Computed values

CAM-B3LYP run on Cd2Be2S3Se (Amm2), at 5 GPa finished: theoretical band gap = 5.45 eV
HSE06 hybrid DFT run on trigonal LaMnAsO₆ (P312), in the unit cell of LaMnSbO₆ finished: theoretical band gap = 3.53 eV